First-principles data

According to r2SCAN+rVV10, Mo(CO)6 adsorbed on a full inhibitor layer of butylamine (bound by BuNH2 → C4H10N* + ½ H2; 5.6 per nm²), less one molecule per cell, on clean (100)-oriented TiN surface (1.78 nm² cell) (remark: the adsorbed precursor has a lower state, perhaps behind a barrier) has a shortest adsorbate–surface O–Ti distance (O of the adsorbate, Ti of the surface) of 2.32 Å, a vertical distance of the precursor's Mo above the undisturbed layer's highest heavy atom of -2.4 Å and a net Bader charge of the adsorbed molecule of -0.46 e.
According to transition-state theory on r2SCAN+rVV10, the reaction Ru(tmm)(CO)3 → Ru(tmm)(CO)2* + CO* (Ru(tmm)(CO)3 = tricarbonyl(trimethylenemethane)ruthenium) at a full inhibitor layer of 1,2,4-triazole (bound by triazole → C2H2N3* + ½ H2; 5.4 per nm²), less one molecule per cell, on Cu (111), bare (1.48 nm² cell, gas at 10 Pa) (remark: not checked against measurements; a spectator ligand has slipped on or left its metal; from a constrained structure, not a true saddle; the inhibitors move aside, over an unknown barrier; with estimated vibrations) has a log₁₀ of the Arrhenius prefactor for the surface reaction starting from the adsorbed state, in s⁻¹, at 250 °C of 12.6 and a common logarithm of the forward reaction rate coefficient (per second, from the adsorbed state) at 250 °C of -2.4.
According to transition-state theory on r2SCAN+rVV10, tricarbonyl(2,3-dimethylbutadiene)ruthenium adsorbed on clean, unfunctionalized surface of amorphous Al2O3 (1.11 nm² cell, gas at 10 Pa) (remark: one patch of a glass that a learned potential made) has a lg θ_eq for molecular adsorption at 250 °C, with no reactions considered of -4.3.
At the r2SCAN+rVV10 level, the reaction Mo(PhEt)2 → C16H19Mo* + H* (by C-H scission; Mo(PhEt)2 = bis(ethylbenzene)molybdenum) at a full inhibitor layer of aniline (bound by aniline → C6H6N* + ½ H2; 2.7 per nm²) on W (110), bare (1.48 nm² cell) (remark: not checked against measurements; a structure isn't fully relaxed) shows a transition-state energy referenced to the reactants at infinite separation of 0.20 eV, a transition-state energy difference between the inhibited and uninhibited surfaces (inhibited − uninhibited, each at its best site) of 4.10 eV and an energy of the adsorbed products relative to the separated reactants of -0.86 eV.
At the rev-vdW-DF2//r2SCAN+rVV10 level, the reaction O-[C3H9Si]* + Ir(MeCp)(chd) → O-Ir(chd)* + [C3H9Si]MeCp (Ir(MeCp)(chd) = (1,3-cyclohexadiene)(methylcyclopentadienyl)iridium) at a full inhibitor layer of (dimethylamino)trimethylsilane (bound by SiMe3(NMe2) + H* → SiC3H9* + C2H7N; 0.7 per nm²) on methylated amorphous SiO2 (a model of SiOCH), with 2.8 Si-CH3 and 1.4 OH per nm² (1.45 nm² cell) (remark: not checked against measurements; a higher saddle may lie on the way; one patch of a glass that a learned potential made; the slab may have a lower form) shows a transition-state energy referenced to the reactants at infinite separation of 2.72 eV and a reaction barrier from the adsorbed state of 3.34 eV.
At the transition-state theory on HSE06-D3(BJ)//r2SCAN+rVV10 level, tris(methylcyclopentadienyl)yttrium adsorbed on a full inhibitor layer of butanethiol (bound by BuSH + OH* → C4H9S* + H2O; 3.3 per nm²) on amorphous HfO2 with 6.7 OH/nm² (1.19 nm² cell) (remark: not checked against measurements; crowded by its periodic images; one patch of a glass that a learned potential made; with estimated vibrations) shows an activation energy for molecular desorption from the Arrhenius equation at 250 °C of 0.81 eV, a 150 °C rate constant for desorption as the intact molecule, as log10(k/s⁻¹) of 8.5, a 250 °C rate constant for desorption as the intact molecule, as log10(k/s⁻¹) of 10.4 and a 350 °C rate constant for desorption as the intact molecule, as log10(k/s⁻¹) of 11.6.
At the r2SCAN+rVV10 level, the reaction Ru(PhEt)(Et-chd) → Ru(PhEt)* + Et-chd* (Ru(PhEt)(Et-chd) = (1-ethyl-1,4-cyclohexadiene)(ethylbenzene)ruthenium) on Co (0001), bare (1.47 nm² cell) (remark: not checked against measurements) shows an E(adsorbed products) − E(separated reactants), with the surface annealed of -3.41 eV.
At the rev-vdW-DF2//r2SCAN+rVV10 level, the reaction C8H20NSi* + H2 → SiMe2(nBu)(NMe2) + H* at a full inhibitor layer of butyl(dimethylamino)dimethylsilane (bound by SiMe2(nBu)(NMe2) → SiC8H20N* + ½ H2; 2.0 per nm²) on Mo (110), bare (1.54 nm² cell) (remark: r2SCAN+rVV10 missed its lab check on layers' densities and losses) shows an energy of the adsorbed products relative to the separated reactants of -0.47 eV, a reaction energy to the fully separated products, referenced to the separated reactants of 0.52 eV and an E_des of the gaseous product of 0.98 eV.
At the optB88-vdW//r2SCAN+rVV10 level, bis(ethylcyclopentadienyl)ruthenium adsorbed on (0001)-oriented hexagonal La2O3 with a hydroxyl-terminated surface carrying 10.0 OH sites per nm² (1.20 nm² cell) (remark: not checked against measurements; the slab has a lower form; the surface has many forms, and lower ones may exist) shows a molecular E_ads, negative for exothermic adsorption of -1.09 eV.
According to optB88-vdW//r2SCAN+rVV10, the reaction C11H19O2* + H2O → Hthd + OH* at a full inhibitor layer of 2,2,6,6-tetramethyl-3,5-heptanedione (enol) (bound by Hthd + NH2* → C11H19O2* + NH3; 1.7 per nm²) on a-Si3N4 surface bearing 4.3 NH2 groups and 4.3 NH groups per nm² (1.16 nm² cell) (remark: r2SCAN+rVV10 missed its lab check on layers' densities and losses; crowded by its periodic images; its edge-sharing tetrahedra may be unusually reactive; one patch of a glass that a learned potential made; the slab has a lower form) has a reaction barrier from the adsorbed state of 0.94 eV.
At the transition-state theory on HSE06-D3(BJ)//r2SCAN+rVV10 level, the reaction [C5H4N]H* + Ru(EtCp)2 → [C5H4N]Ru(EtCp)* + EtCpH (Ru(EtCp)2 = bis(ethylcyclopentadienyl)ruthenium) at a full inhibitor layer of pyridine (bound by pyridine → C5H4N* + H*; 2.0 per nm²) on amorphous MoO3 with 4.1 OH per nm² (a model of molybdenum's native oxide) (1.46 nm² cell, gas at 10 Pa) (remark: not checked against measurements; a structure isn't fully relaxed; from a constrained structure, not a true saddle; its electronic state is in doubt; one patch of a glass that a learned potential made; with estimated vibrations) shows a common logarithm of the forward reaction rate coefficient (per second, from the adsorbed state) at 250 °C of -17.7.
According to transition-state theory on optB88-vdW//r2SCAN+rVV10, the reaction Ru(EtCp)2 → C14H17Ru* + H* (by C-H scission; Ru(EtCp)2 = bis(ethylcyclopentadienyl)ruthenium) at a full inhibitor layer of chlorotrimethylsilane (bound by SiMe3Cl → SiC3H8Cl* + ½ H2; 2.5 per nm²), less one molecule per cell, on bare Ru(0001) (1.57 nm² cell, gas at 10 Pa) (remark: not checked against measurements; the inhibitors move aside, over an unknown barrier; with estimated vibrations) has an Arrhenius activation energy E_a with the adsorbed state as initial state, T = 250 °C of 0.40 eV, a common logarithm of the forward reaction rate coefficient (per second, from the adsorbed state) at 250 °C of 9.2, a base-10 logarithm of the reverse rate coefficient in s⁻¹ at 250 °C of 7.9 and a log10 of the reactive sticking probability at 250 °C of -0.7.
At the r2SCAN+rVV10 level, the reaction Mo(cht)(CO)2* + H2 → Mo(cht)(CO)2(H2) (which leaves the surface) on Cu2O(100) with 5.6 bridging OH per nm² (a model of copper's native oxide), carrying the product of Mo(cht)(CO)3 → Mo(cht)(CO)2* + CO (1.43 nm² cell) (remark: the reference surface relaxed to a lower form) shows a Mo–H separation at the saddle point for the bond that forms of 2.48 Å, a Mo–O separation at the saddle point for the bond that breaks of 2.70 Å, a lower bound on the imaginary frequency of the transition state of 118 1/cm and a zero-point vibrational energy (ZPVE) correction to the transition-state energy vs separated reactants of 0.06 eV.
At the transition-state theory on rev-vdW-DF2//r2SCAN+rVV10 level, the reaction C5H13O2Si* → C3H7* + C2H6O2Si* at a full inhibitor layer of trimethoxy(propyl)silane (bound by Si(nPr)(OMe)3 → SiC5H13O2* + CH3O*; 1.3 per nm²) on bare C54-TiSi2(001) (1.57 nm² cell) (remark: r2SCAN+rVV10 missed its lab check on layers' densities and losses; other bonds change too; the product can fall back, so it assumes a further step that takes 1 s; the products may lie far above their lowest places; the slab has a lower form; with estimated vibrations) shows a log₁₀ of the net reaction rate per surface site (s⁻¹) at 150 °C, side reactions ignored of -11.0 and a log₁₀ of the net reaction rate per surface site (s⁻¹) at 250 °C, side reactions ignored of -9.0.
According to transition-state theory on ωB97M-V//r2SCAN+rVV10, the reaction Ru(cymene)(chd·H)* + H2 → RuH(cymene)* + chd·H2 on amorphous Ta2O5 with 4.7 OH per nm², functionalized through O-H* + Ru(cymene)(chd) → O-Ru(cymene)(chd·H)*, chd = cyclohexadiene (1.27 nm² cell, gas at 10 Pa) (remark: not checked against measurements; a higher saddle may lie on the way; a lower path may exist; one patch of a glass that a learned potential made; other bonds change too; the saddle may be that of another motion; the slab has a lower form) has a log₁₀ of the net reaction rate per surface site (s⁻¹) at 150 °C, side reactions ignored of -7.7, a log₁₀ of the net reaction rate per surface site (s⁻¹) at 250 °C, side reactions ignored of -5.6, a log₁₀ of the net reaction rate per surface site (s⁻¹) at 350 °C, side reactions ignored of -4.1 and a log₁₀ of the net reaction rate per surface site (s⁻¹) at 450 °C, side reactions ignored of -3.1.
At the r2SCAN+rVV10 level, tricarbonyl(trimethylenemethane)ruthenium adsorbed on a full inhibitor layer of butanethiol (bound by BuSH → C4H9S* + H*; 2.5 per nm²) on clean (100)-oriented TiC surface (1.21 nm² cell) shows a shortest adsorbate–surface O–Ti distance (O of the adsorbate, Ti of the surface) of 2.64 Å, a vertical distance of the precursor's Ru above the undisturbed layer's highest heavy atom of 0.9 Å and a net Bader charge of the adsorbed molecule of -0.06 e.